Computed values

bare (110)-oriented tungsten surface, surface W atom (bonded to 10 W, and to F and Cl of the adsorbate; 0.1 Å above the adsorbate-free surface's top heavy atom) beside reacted ClF3 (split into Cl (on W) and 3 × F (on W)), surface coverage 0.88 nm⁻² | r²SCAN ΔSCF on r²SCAN+rVV10 geometries (remark: its lab check passed, but had no case like this; other products may be lower) | core-level W 4f7/2 binding energy (from the Fermi level, calibrated to one measured line): 31.42 eV | core-level W 4f7/2 binding-energy shift (relative to the substrate's own line): 0.03 eV | initial-state part of the W 4f7/2 shift (relative to the substrate's own line): 0.29 eV | final-state (screening) part of the W 4f7/2 shift (relative to the substrate's own line): -0.26 eV